## rhombohedral calcium platinum oxide Ca4PtO6 [R-3c, rhombohedral], (10-11) surface plane, Ca-terminated, with O beneath, from the bulk band edges
r2SCAN meta-GGA results
ionization potential: 4.3 eV

## β-BaCu4S3, (150) surface plane, terminated by half a layer of Cu, with BaS3 beneath, from the bulk band edges
HSE06 hybrid DFT results
ionization potential: 4.2 eV

## monoclinic Cu2CdSiTeSe3 [Cm, monoclinic], (11-1) surface plane, terminated by half a layer of Cd, with Se beneath, from the bulk band edges
HSE06 hybrid DFT results
ionization potential: 5.5 eV

## CuAlTeSe [Cc], (11-1) surface, ending in Se over Al, from the bulk band edges
HSE06 hybrid DFT results
ionization potential: 5.6 eV

## Gd2S3-type Y2O3 [Pnma, orthorhombic], (101) surface plane, Y-terminated, with O beneath, from the bulk band edges
r2SCAN meta-GGA results
ionization potential: 4.7 eV

## orthorhombic RbVO(PO4) [P2_12_12_1, orthorhombic], (001) surface plane, O-terminated, with 2 O beneath, from the bulk band edges
r2SCAN+U results
ionization potential: 6.6 eV

## LuYO3 [C2], (110) surface, ending in O over YO and Y2O, from the bulk band edges
HSE06 hybrid DFT results
ionization potential: 5.8 eV

## hexagonal potassium phosphide K3P [P6_3/mmc, hexagonal], (10-10) surface plane, terminated by half a layer of K, with K2P beneath, from the bulk band edges
r2SCAN+rVV10 results
ionization potential: 2.1 eV

## rhombohedral zirconium niobium oxide ZrNb3O6 [R-3, rhombohedral], (21-34) surface plane, ZrNb3O6-terminated, with ZrNb3O6 beneath, from the bulk band edges
HSE06 hybrid DFT results
ionization potential: 4.4 eV

## tetragonal GeTe2 [I-42d, tetragonal], (001) surface plane, terminated by half a layer of Ge, with 2 Te beneath, from the bulk band edges
r2SCAN+rVV10 results
ionization potential: 5.3 eV

## monoclinic magnesium zinc sulfide MgZn3S4 [Pm, monoclinic], (010) surface plane, Zn2S2-terminated, with MgZnS2 beneath, from the bulk band edges
r2SCAN meta-GGA results
ionization potential: 6.6 eV

## defect chalcopyrite MnGa2S4, (102) surface plane, S-terminated, with MnGa2S3 beneath, from the bulk band edges
r2SCAN meta-GGA results
ionization potential: 6.5 eV

## CaGa2S4 [Fddd], (001) surface, ending in half a plane of Ca over S, from the bulk band edges
r2SCAN meta-GGA results
ionization potential: 5.1 eV

## CsDyMo2O8 [P2/c], (10-1) surface, ending in half a plane of O over O, from the bulk band edges
HSE06 hybrid DFT results
remark: 4f levels left out
ionization potential: 8.5 eV

## cubic spinel Ge3N4, (111) surface plane, terminated by half a layer of Ge, with 4 N beneath, from the bulk band edges
HSE06 hybrid DFT results
ionization potential: 6.4 eV

## triclinic copper tin fluoride CuSnF6 [P-1, triclinic], (032) surface plane, terminated by 3 F, with CuSn beneath, from the bulk band edges
HSE06 hybrid DFT results
ionization potential: 10.3 eV

## tetragonal mercury cadmium telluride HgCd3Te4 [P-4m2, tetragonal], (100) surface plane, Cd2Te2-terminated, with HgCdTe2 beneath, from the bulk band edges
r2SCAN+rVV10 results
ionization potential: 5.4 eV

## tetragonal Ag2CuPSe4 [I-4, tetragonal], (001) surface plane, terminated by Cu (out of AgCu), with 2 Se beneath, from the bulk band edges
r2SCAN meta-GGA results
ionization potential: 5.2 eV

## monoclinic Ge4SeS3 [Pm, monoclinic], (001) surface plane, S-terminated, with Ge, Ge and Se beneath, from the bulk band edges
HSE06 hybrid DFT results
ionization potential: 5.3 eV

## rhombohedral SnGe7Te8 [R3m, rhombohedral], (01-15) surface plane, terminated by 4 Te, with 4 Ge beneath, from the bulk band edges
r2SCAN+rVV10 results
ionization potential: 4.5 eV

## CaLaPS [R3m], (10-17) surface, ending in half a plane of S over Ca, from the bulk band edges
r2SCAN+rVV10 results
ionization potential: 4.6 eV

## trigonal strontium manganese tin oxide Sr3MnSn2O9 [P-3m1, trigonal], (10-12) surface plane, terminated by half a layer of O, with Sr3MnSn2O3 beneath, from the bulk band edges
HSE06 hybrid DFT results
ionization potential: 7.5 eV

## tetragonal strontium copper fluoride SrCu2F8 [I422, tetragonal], (001) surface plane, terminated by half a layer of Cu, with 4 F beneath, from the bulk band edges
HSE06 hybrid DFT results
ionization potential: 11.2 eV

## monoclinic zinc beryllium telluride ZnBe2Te3 [Cc, monoclinic], (33-1) surface plane, ZnBe2Te3-terminated, with ZnBe2Te3 beneath, from the bulk band edges
r2SCAN meta-GGA results
ionization potential: 5.4 eV

## cubic magnesium sulfide MgS [F-43m, cubic], (210) surface plane, terminated by half a layer of Mg, with S beneath, from the bulk band edges
r2SCAN meta-GGA results
ionization potential: 6.7 eV

## hexagonal Fe2(SeO3)3 [P6_3/m, hexagonal], (11-22) surface plane, terminated by O (out of SeO), with 2 O (out of 3 O), SeO, 2 Fe (out of Fe2SeO), SeO (out of Fe2SeO), O (out of 3 O), Se (out of SeO) and O beneath, from the bulk band edges
HSE06 hybrid DFT results
ionization potential: 7.6 eV

## 2H-AgFeO2, (11-20) surface plane, AgFeO2-terminated, with AgFeO2 beneath, from the bulk band edges
r2SCAN+U results
ionization potential: 5.3 eV

## Ga2TeSe2 [I41md], (101) surface, ending in half a plane of Ga over 3 Se, from the bulk band edges
r2SCAN+rVV10 results
ionization potential: 5.4 eV

## wurtzite-derived ZnTiN2, (110) surface plane, TiN-terminated, with N beneath, from the bulk band edges
r2SCAN meta-GGA results
ionization potential: 5.0 eV

## TeO2 [C2/c], (110) surface, ending in O over Te, from the bulk band edges
r2SCAN+rVV10 results
ionization potential: 5.8 eV

## orthorhombic yttrium rhodium oxide YRhO3 [Pnma, orthorhombic], (001) surface plane, terminated by 2 O, with O beneath, from the bulk band edges
r2SCAN meta-GGA results
ionization potential: 4.8 eV

## cubic tantalum ruthenium arsenide TaRuAs [F-43m, cubic], (110) surface plane, TaRuAs-terminated, with TaRuAs beneath, from the bulk band edges
HSE06 hybrid DFT results
ionization potential: 4.3 eV